Crystal & Method & Remark & Result & experiment \\
\hline
hexagonal Ru7B3 (11-20) deposited on orthorhombic InBr (110) & r2SCAN+rVV10 with HSE06 band edges & this method failed a lab check: a barrier's change between two metals on one substrate & n-SBH 1.06 eV; p-SBH 0.25 eV & - \\
Rh(111) on Y2Si2O7(110) (thortveitite structure) & r2SCAN+rVV10 with HSE06 band edges & - & n-SBH 2.83 eV & - \\
Ru on CdZnTe2(110) & r2SCAN with HSE06 band edges & this method failed a lab check: a barrier's change between two contacts on one III–V crystal; this method failed a lab check: a barrier's change between two nitrides or other such compounds on Si or Ge & n-SBH 0.61 eV; p-SBH 0.87 eV & - \\
Ag(001) on SnO2(110) (rutile structure) & r2SCAN+rVV10 with HSE06 band edges & - & n-SBH -0.32 eV & Ag on SnO2: Schottky barrier for electrons = 0.65 eV (298 K, photoresponse) \\
orthorhombic Pd2B (010) deposited on cubic RbHgF3 (110) & r2SCAN+rVV10 with HSE06 band edges & this method failed a lab check: a barrier's change between two metals on one substrate & n-SBH 0.25 eV; p-SBH 1.97 eV & - \\
Co (0001) on top of β-silicon nitride-type Si3N4 (0001) & r2SCAN+rVV10 with HSE06 band edges & - & n-SBH 3.93 eV & - \\
Pm-3m NdCd(100) on Fm-3m CdO(100) & r2SCAN+rVV10 with HSE06 band edges & this method failed a lab check: a barrier's change between two metals on one substrate; 4f levels left out & n-SBH -1.46 eV; p-SBH 2.34 eV & - \\
I4/mcm CoSn2(100) on P-4m2 Ga2AsP(100) [zincblende (110)] & r2SCAN+rVV10 with HSE06 band edges & this method failed a lab check: a barrier's change between two metals on one substrate & n-SBH 1.11 eV; p-SBH 0.65 eV & - \\
hexagonal ScB2 (10-11) deposited on rhombohedral Fe2O3 (0001) & r2SCAN+rVV10 with HSE06 band edges & this method failed a lab check: a barrier's change between two metals on one substrate & n-SBH 0.93 eV; p-SBH 2.51 eV & - \\
LaPt2 contact on Ge (111) & r2SCAN with HSE06 band edges & this method failed its lab check & n-SBH 0.49 eV; p-SBH 0.16 eV & - \\
cubic PrMg2 (100) deposited on cubic KF (100) & r2SCAN+rVV10 with HSE06 band edges & this method failed a lab check: a barrier's change between two metals on one substrate; 4f levels left out & n-SBH 1.26 eV; p-SBH 7.14 eV & - \\
PtGe2 contact on GaN (0001) & r2SCAN with HSE06 band edges & this method failed its lab check & n-SBH 1.41 eV; p-SBH 1.74 eV & - \\
La4Rh3 contact on AlAs (001) & r2SCAN with HSE06 band edges & this method failed its lab check & n-SBH 0.37 eV; p-SBH 1.63 eV & - \\
Tb contact on 3C-SiC (110) & r2SCAN with HSE06 band edges & this method failed its lab check; 4f levels left out & n-SBH 0.64 eV; p-SBH 1.59 eV & Tb on SiC (3C): Schottky barrier for electrons = 0.35 eV (n-type, as-deposited contact) \\
Pt contact on Ge (110) & r2SCAN with HSE06 band edges & - & n-SBH 0.62 eV; p-SBH 0.03 eV & Pt on Ge: Schottky barrier for electrons = 0.57 eV (single crystal, (100) face, n-type, sputtered Pt, ideality factor 1.08, I-V) \\
orthorhombic TiGe2 (111) deposited on hexagonal AlN (10-10) & r2SCAN+rVV10 with HSE06 band edges & this method failed a lab check: a barrier's change between two metals on one substrate & n-SBH 2.33 eV; p-SBH 3.32 eV & - \\
hexagonal NbN (10-11) deposited on rhombohedral MgAl2Se4 (0001) & r2SCAN+rVV10 with HSE06 band edges & this method failed a lab check: a barrier's change between two metals on one substrate & n-SBH 0.03 eV; p-SBH 1.93 eV & - \\
Pb (111) on top of 4H-type SiC (10−10) & r2SCAN+rVV10 with HSE06 band edges & - & n-SBH 1.71 eV & - \\
ErSi contact on Si (001), with segregated Zn & r2SCAN with HSE06 band edges & this method failed its lab check; 4f levels left out & n-SBH 0.46 eV; p-SBH 0.65 eV & - \\
orthorhombic V3B4 (001) deposited on cubic SrTe (100) & r2SCAN+rVV10 with HSE06 band edges & this method failed a lab check: a barrier's change between two metals on one substrate & n-SBH 0.38 eV; p-SBH 1.82 eV & - \\
Pt2Ga3 contact on InGaAs2 (001) & r2SCAN with HSE06 band edges & this method failed its lab check & n-SBH 0.00 eV; p-SBH 0.52 eV & - \\
cubic Pd3Sn (100) deposited on tetragonal Cu2WS4 (001) & r2SCAN+rVV10 with HSE06 band edges & this method failed a lab check: a barrier's change between two metals on one substrate & n-SBH 0.73 eV; p-SBH 1.57 eV & - \\
W (110) on top of MgCO3 (10−14) & r2SCAN+rVV10 with HSE06 band edges & - & n-SBH 2.33 eV & - \\
monolayer WSi2N4 contacted by TaSe2 & r2SCAN+rVV10 with HSE06 band edges & this method failed a lab check: a barrier's change between two contacts, against spectra & n-SBH 2.321 eV; p-SBH 0.374 eV & - \\
cubic VH2 (110) deposited on tetragonal GeO2 (110) & r2SCAN+rVV10 with HSE06 band edges & this method failed a lab check: a barrier's change between two metals on one substrate & n-SBH 0.75 eV; p-SBH 3.00 eV & - \\
cubic Fe (110) deposited on cubic LiZnN (110) & r2SCAN+rVV10 with HSE06 band edges & this method failed a lab check: a barrier's change between two metals on one substrate & n-SBH -0.09 eV; p-SBH 1.99 eV & - \\
cubic YMg (111) deposited on orthorhombic Si2CN4 (100) & r2SCAN+rVV10 with HSE06 band edges & this method failed a lab check: a barrier's change between two metals on one substrate & n-SBH 2.27 eV; p-SBH 3.50 eV & - \\
orthorhombic AuSn4 (110) deposited on hexagonal CdBr2 (0001) [4H polytype] & r2SCAN+rVV10 with HSE06 band edges & this method failed a lab check: a barrier's change between two metals on one substrate & n-SBH 0.33 eV; p-SBH 3.56 eV & - \\
orthorhombic PdSi (111) deposited on cubic ZrO2 (111) & r2SCAN+rVV10 with HSE06 band edges & this method failed a lab check: a barrier's change between two metals on one substrate & n-SBH 1.26 eV; p-SBH 3.74 eV & - \\
monolayer MoTe2 channel with an amorphous B0.6Hf0.4O1.7 dielectric & r2SCAN with hybrid band edges & a learned potential made the glass; this method failed its lab check & conduction-edge offset (insulator relative to the semiconductor) 2.137 eV; valence-edge offset (hole barrier) 4.378 eV & - \\
cubic Al (100) deposited on tetragonal GeO2 (100) & r2SCAN+rVV10 with HSE06 band edges & this method failed a lab check: a barrier's change between two metals on one substrate & n-SBH -0.12 eV; p-SBH 3.87 eV & - \\
Ti5Si3 contact on Ge (110) & r2SCAN with HSE06 band edges & - & n-SBH 0.63 eV; p-SBH 0.02 eV & - \\